First-principles data

| compound | symmetry | case | functional | remark | result |
|---|---|---|---|---|---|
| rhombohedral MgCN2 | R-3m, #166 | Na atom occupying a Mg lattice site, substitution level 1/16 | HSE06 | doubtful: it includes the strain energy of another functional's geometry | substitution energy 3.59 eV |
| orthorhombic Al8Mn4Ca | Immm, #71 | neutral Al vacancy defect (12-fold site), supercell size: 26 atoms | r²SCAN | doubtful | average outward movement of the atoms coordinating the defect site -0.024 Å; maximum host-atom displacement Δr_max 0.083 Å |
| orthorhombic Co5RhRu3 | Fmm2, #42 | - | r²SCAN | - | average volume per atom 12.3 Å^3/atom |
| cubic RuTaSr2O6 | Fm-3m, #225 | Bi atom occupying a Ta lattice site, substitution level 1/4 | r²SCAN | - | a 8.092 Å; mean dopant–neighbour distance over the 6 closest atoms 2.167 Å; ΔV/V (per-atom volumes) 4.350 % |
| tetragonal Ru2YbGe2 | I4/mmm, #139 | (100) face, d_slab = 10.5 Å | r²SCAN+SOC | doubtful: the average over energy may be far from the value at the Fermi level itself, and can even change the other way | electronic DOS in a window of about ±0.2 eV centered on the Fermi energy 2.757 states/eV per atom |
| tetragonal HgBeS2 | I-42d, #122 | (110) face, d_slab = 3.8 Å | HSE06 | - | ionisation energy 7.07 eV |
| rhombohedral NbZr3S8 | R-3m, #166 | nanosheet, 1-layer | rev-vdW-DF2 | - | electronic DOS in a window of about ±0.2 eV centered on the Fermi energy 0.403 states/eV per atom |
| InGa6Sb7 | P1 | neutral Sb vacancy (site 5 of 7), 28-atom cell, from the pure elements | AM05 | doubtful: it includes the strain energy of another functional's geometry | formation energy E_f 2.76 eV |
| PdCu4Sb | F-43m | neutral N interstitial, 24-atom cell | r²SCAN | - | maximum host-atom displacement Δr_max 0.430 Å |
| monoclinic ReMn3O6 | P21/c, #14 | - | PET-OMat-S (machine-learned potential) | not the ground state | bulk modulus K 131 GPa |
| Ca2Pt4AgGa3 | P-4m2 | - | r²SCAN | - | electronic DOS in a window of about ±0.4 eV centered on the Fermi energy 0.350 states/eV per atom |
| rhombohedral Ga7P6Sb | R3m, #160 | - | HISS | - | calculated maximum gap around the Fermi energy 0.894 eV; calculated highest occupied to lowest unoccupied eigenvalue gap 0.894 eV |
| UHg2 | P6/mmm | (10-10) surface, 13.2 Å film | WC | - | net magnetization 1.14 Bohr magnetons per atom |
| In7P3As4 | R3 | Ge substituting for As (site 2 of 2), 1 in 8 | r²SCAN | - | a 11.26 Å; cell parameter along the c axis 10.44 Å; mean dopant–neighbour distance over the 4 closest atoms 2.599 Å; ΔV/V (per-atom volumes) 0.102 % |
| monoclinic Ga4NP2As | Pm, #6 | neutral As on the P site (site 2 of 2), 32-atom supercell, referenced to the pure elements | HSE06 | - | formation energy E_f 0.23 eV |
| ZnNi2Sc2 | - | film with its surfaces parallel to the (010) planes, ~8 Å thick, indexed on the ordered crystal's axes | HSE06 | - | electronic DOS in a window of about ±0.2 eV centered on the Fermi energy 0.607 states/eV per atom |
| NiAu2 | C2/m | - | MACE-MPA-0 (machine-learned potential) | - | average volume per atom 15.7 Å^3/atom |
| monoclinic ScY2LaP4 | P2/m, #10 | - | HSE12s | - | electronic DOS in a window of about ±0.4 eV centered on the Fermi energy 0.064 states/eV per atom |
| GdRu2B2 | Fddd | (001) surface, 4.9 Å film | r²SCAN | - | work function φ 3.30 eV |
| monoclinic RuK2Br6 | C2/m, #12 | (110) face, d_slab = 11.7 Å | v2-sregTM | - | electron affinity 5.65 eV |
| CrF5 | C2/c | neutral F vacancy (site 3 of 3), 36-atom cell | HSE06 | doubtful | calculated maximum gap around the Fermi energy 1.823 eV |
| SiC | P3m1 | Ge substituting for C (site 1 of 5), 1 in 35 | AM05 | doubtful: it includes the strain energy of another functional's geometry | substitution energy 4.03 eV |
| tetragonal Ga2Rh2Y | P4/nmm, #129 | - | PET-OMAD-S (machine-learned potential) | - | softest optical mode frequency at q = 0 (negative if unstable) 39.51 cm-1 |
| tetragonal MoV2Nb | P4/mmm, #123 | (110) face, d_slab = 8.7 Å | r²SCAN+SOC | - | electronic DOS in a window of about ±0.2 eV centered on the Fermi energy 1.125 states/eV per atom |